orthorhombic GaAl3SbAs3 in Amm2
functional: hybrid DFT (HSE06)
remark: doubtful: it includes the strain energy of another functional's geometry
formation energy referenced to the Amm2 phases of GaAl3As4 and GaAl3Sb4: 40.21 meV/atom